Calculated properties

Crystal & Symmetry & Case & Functional & Result \\
\hline
C7BrF4N & Pna21 & at 2 GPa & HSE06+D3 & longest distance from Br to its first shell of neighbours 1.849 Å; change in volume -12.36 % \\
HgGaBr4 & P-1 & +3% biaxial strain in the (001) plane & HSE06+D3 & longest distance from Br to its first shell of neighbours 2.620 Å; strain normal to the (001) plane -1.546 % \\
bromine & Cmce & external pressure of 4 GPa & HSE06+D3 & longest distance from Br to its first shell of neighbours 2.309 Å; change in volume -24.53 % \\
SiH2Br2 & C2/c & at 2 GPa & HSE06+D3 & longest distance from Br to its first shell of neighbours 2.212 Å; change in volume -21.12 % \\
C6Br4O6Ru2 & C2/m & at 8 GPa & HSE06+D3 & longest distance from Br to its first shell of neighbours 2.511 Å; change in volume -24.80 % \\
Sr4As2ClBr & P-1 & external pressure of 3 GPa & HSE & longest distance from Br to its first shell of neighbours 3.250 Å; change in volume -7.343 % \\